Computed values

LAK on r²SCAN+rVV10 geometries gives 2H-MoSe2 (P63/mmc) with Ru on 4.17% of the Mo sites (6.7×10²⁰ cm⁻³) (bulk layered crystal, periodic array of neutral dopants, at the undoped r2SCAN+rVV10 lattice, site symmetry mm2, no spin-orbit coupling) (remark: not checked against measurements; another form is close in energy, and other methods may prefer it) a calculated average energy of the lowest dopant band in the gap above the VB edge of 0.42 eV, a calculated lower edge of the lowest in-gap impurity band relative to the VBM of 0.32 eV, a calculated upper edge of the lowest in-gap impurity band above the VBM of 0.47 eV, a lowest gap impurity band occupation of 100 %, a share on Ru of the lowest impurity band in the gap of 18 % and a Ru-neighbor share of the lowest in-gap impurity band of 11 %.